Simulation summary

Formula & Theory & Excess of the least direct gap over the band gap by DD-r2SCANH [eV] \\
\hline
wurtzite gallium mononitride & DD-r2SCANH with spin-orbit coupling & 0.00 \\